{"compound": "ZrSSe", "space_group": "P3m1", "system": "two-dimensional structure, 3 layers", "method": "r²SCAN+D3(BJ)", "remark": "doubtful", "IP [eV]": 6.06}
{"compound": "Mg2ZnCd3O6", "space_group": "Cm", "method": "LDA", "E_form [eV atom⁻¹]": -1.88}
{"compound": "body-centered tetragonal In(110) slab", "system": "12.2 Å film", "expt.": "In (I4/mmm): work function = 4 eV", "method": "PBE", "work function φ [eV]": 3.87}
{"compound": "ScHfSi", "space_group": "P63/mmc", "method": "PBE", "calculated band gap [eV]": 0.00}
{"compound": "In3P2As", "space_group": "I-4m2", "method": "SevenNet-l3i5 (machine-learned potential)", "lowest zone-centre optic mode frequency (negative when imaginary) [1/cm]": 62.35}
{"compound": "LaCuSb2(100) slab", "space_group": "P4/nmm", "system": "8.7 Å film", "method": "PBE+D3", "mean density of states in a window of roughly ±0.2 eV centred on E_F [states/eV per atom]": 0.378}
{"compound": "TaSi3C2Ge2(11-20) slab", "space_group": "P3m1", "system": "6.7 Å film", "method": "PBEsol", "mean nearest-neighbor separation [angstrom]": 2.025, "film thickness (nucleus to nucleus) [angstrom]": 6.800, "min. internuclear distance [angstrom]": 1.812}
{"compound": "ordered Sc0.75Ga0.25N", "space_group": "P4/mmm", "system": "neutral Ga_Sc (site 2 of 2), 32-atom cell", "method": "HSE03", "calculated maximum bandgap in the neighbourhood of the Fermi energy [eV]": 1.446, "calculated ε(lowest unoccupied) − ε(highest occupied) [eV]": 1.446}
{"compound": "Mo3ReS5Te3", "space_group": "Cm", "system": "two-dimensional structure, 2 layers", "method": "rev-vdW-DF2", "calculated band gap [eV]": 0.00}
{"compound": "TiAu4", "space_group": "I4/m", "system": "(110) surface, 13.6 Å film", "method": "r2SCAN", "remark": "doubtful: it includes the strain energy of another functional's geometry", "surface energy per unit area [J m⁻²]": 1.18}
{"compound": "willemite-II Si3N4", "system": "O_N, 1 in 16", "method": "PBEsol", "substitution energy E_sub [eV]": 0.80}
{"compound": "Ta2O5(100) slab", "space_group": "Pmmn", "system": "7.7 Å film", "expt.": "bulk Ta2O5 (phase not stated): band gap = 4.2 eV (300 K)", "method": "HSE06@PBE", "calculated band gap [eV]": 4.46}
{"compound": "BiAsO4(001) slab", "space_group": "I41/a", "system": "8.7 Å film", "method": "PBE+D3", "remark": "doubtful: it includes the strain energy of another functional's geometry", "surface energy per unit area [J m⁻²]": 0.83}
{"compound": "filled skutterudite CeOs4P12", "system": "As_P, 1 in 24", "method": "PBE", "remark": "doubtful: it includes the strain energy of another functional's geometry", "substitution energy E_sub [eV]": 0.67}
{"compound": "Hf3ZrO8", "space_group": "Amm2", "method": "PBE", "lattice constant a [angstrom]": 3.601, "cell length b [angstrom]": 7.199, "lattice parameter c [angstrom]": 10.52}
{"compound": "ordered Ge2.5Si0.5N4", "space_group": "Pm", "system": "neutral V_N (site 6 of 8), 28-atom cell", "method": "PBEsol", "calculated ε(lowest unoccupied) − ε(highest occupied) [eV]": 0.000}
{"compound": "Ba2Sr3Ta2Nb2O15", "space_group": "P3m1", "method": "PBEsol", "B_0 [GPa]": 130}
{"compound": "GeSiN2O", "space_group": "Cm", "method": "PBEsol", "lattice constant a [angstrom]": 5.636, "cell length b [angstrom]": 9.108, "lattice parameter c [angstrom]": 4.994}
{"compound": "RbNaS3", "space_group": "Cmc21", "method": "optB88-vdW", "hole effective mass (harmonic mean over directions) [m_0]": 2.330}
{"compound": "Ge2Sn", "space_group": "P3m1", "system": "neutral Ge_Sn (site 3 of 4), 36-atom cell", "method": "PBE", "average outward displacement of the defect's nearest neighbors [angstrom]": -0.144, "largest displacement of a host atom [angstrom]": 0.155}
{"compound": "LuFe2B2C", "space_group": "Fmmm", "method": "SCAN", "mean density of states in a window of roughly ±0.4 eV centred on E_F [states/eV per atom]": 0.386, "spin polarisation near the Fermi level [%]": -44.49, "maximum atom-resolved spin moment [μB]": 1.837}
{"compound": "rutile HfO2(001) slab", "system": "4.8 Å film", "method": "r2SCAN", "remark": "doubtful: it includes the strain energy of another functional's geometry", "surface energy per unit area [J m⁻²]": 2.59}
{"compound": "Cu3Sn", "system": "(0001)-oriented slab, about 8 Å thick, with Rh for the outermost Sn", "method": "PBEsol", "mean nearest-neighbor separation [angstrom]": 2.569, "thickness t measured between outermost atomic centres [angstrom]": 6.310, "substituent–host nearest-neighbor distance in the film [angstrom]": 2.562}
{"compound": "ZrTiO4", "space_group": "I41/amd", "expt.": "ZrTiO4 (orthorhombic, Pbcn): density = 5.15 g/cm³ (theoretical density from unit cell)", "method": "PBE", "crystal density [g cm⁻³]": 4.474, "mean nearest-neighbor separation [angstrom]": 1.864, "lattice constant a [angstrom]": 6.848, "lattice parameter c [angstrom]": 6.428, "mean interatomic distance between titanium and its 4 nearest neighbouring atoms [angstrom]": 1.812}